Computed values

* AgAl3 (P-6m2, no. 187): WC (remark: doubtful) N(E) within ~0.2 eV of EF 0.434 states/eV per atom, average Fermi velocity 8.139 10⁵ m/s